Calculated properties

Compound	Case	Theory	Remark	Result
H interstitial defect in the vicinity of the orthorhombic Hf0.5Zr0.5O2(100)/a-Al2O3 interface	1.4 Å deep in the amorphous Al2O3 measured from interface #1, number of bonds: 1 to O for charge +1 e, 1 to Hf and 1 to Zr for charge -1 e	TASK	one site in one model; its depth differs with its charge; the same calculation in HSE06 missed its lab check	position of the +1/-1 level above the valence-band top of orthorhombic Hf0.5Zr0.5O2 3.70 eV
oxygen vacancy with an added hydrogen atom near the interface of orthorhombic Hf0.5Zr0.5O2(100) deposited on amorphous SiO2	1.8 Å from interface 1, on the orthorhombic Hf0.5Zr0.5O2 side	HISS	one site in one model; a metastable level in HSE06; the passivant doesn't stay bonded at the defect; includes a wider rearrangement of the stack; its depth differs with its charge; the same calculation in HSE06 missed its lab check	position of the +2/+1 level above the valence-band top of orthorhombic Hf0.5Zr0.5O2 3.37 eV